According to PBEsol on HSE06 geometries, aluminum-site platinum in wurtzite AlN (charge +1, spin 1, about C3v symmetry, nucleus: N with 3 Al at 1.94 Å and 1 Pt at 2.03 Å, 2.03 Å from the atom with the most spin) has an isotropic ¹⁴N hyperfine coupling a of 0.28 MHz, an axial ¹⁴N hyperfine coupling b (A∥ = a + 2b) of -0.79 MHz, a quadrupole coupling eQVzz/h of ¹⁴N of 4.43 MHz and a net spin on the atom (in its Voronoi cell) of 0.054 electrons. According to HSE06, Bi on Si's site in beta-Si3N4 (space group P63/m) (charge 0, spin 1/2, about Cs symmetry, nucleus: N with 2 Si at 1.68 to 1.69 Å and 1 Bi at 2.09 Å, 3.48 Å from the atom with the most spin) (remark: this charge is never the stable one) has an isotropic ¹⁴N hyperfine coupling a of 38.4 MHz, an axial ¹⁴N hyperfine coupling b (A∥ = a + 2b) of 8.18 MHz, a quadrupole coupling eQVzz/h of ¹⁴N of -2.64 MHz, a field-gradient asymmetry η of 0.47, a net spin on the atom (in its Voronoi cell) of 0.145 electrons and a net s spin on the atom (in its PAW sphere) of 0.014 electrons. According to DD-PBE0 on HSE06 geometries, boron-site titanium in c-BN (charge -1, spin 1, about Td symmetry, nucleus: N with 3 B at 1.49 Å and 1 Ti at 1.89 Å, 1.89 Å from the atom with the most spin, mean of 4 alike) has an isotropic ¹⁴N hyperfine coupling a of -3.01 MHz, an axial ¹⁴N hyperfine coupling b (A∥ = a + 2b) of -0.04 MHz, a quadrupole coupling eQVzz/h of ¹⁴N of -3.41 MHz and a net spin on the atom (in its Voronoi cell) of 0.042 electrons. According to HSE06, the sulfur-calcium pair (S_N–Ca_Ga) in hexagonal GaN (charge +1, spin 1/2, about Cs symmetry, nucleus: N with 4 Ga at 1.92 to 1.96 Å, 2.86 Å from the atom with the most spin, mean of 2 alike) has an isotropic ¹⁴N hyperfine coupling a of 4.25 MHz, an axial ¹⁴N hyperfine coupling b (A∥ = a + 2b) of 3.36 MHz, a quadrupole coupling eQVzz/h of ¹⁴N of 0.20 MHz, a field-gradient asymmetry η of 0.68, a net spin on the atom (in its Voronoi cell) of 0.059 electrons and a net s spin on the atom (in its PAW sphere) of 0.002 electrons. According to PBEsol on HSE06 geometries, silicon-site cobalt in N2 O1 Si2 (space group Cmc2_1, no. 36) (charge +1, spin 3, about C1 symmetry, nucleus: N with 2 Si at 1.72 to 1.73 Å and 1 Co at 1.80 Å, 1.8 Å from the atom with the most spin) (remark: not a gapped ground state in this method) has an isotropic ¹⁴N hyperfine coupling a of 4.60 MHz, an axial ¹⁴N hyperfine coupling b (A∥ = a + 2b) of 1.38 MHz, a quadrupole coupling eQVzz/h of ¹⁴N of -0.47 MHz and a net spin on the atom (in its Voronoi cell) of 0.448 electrons.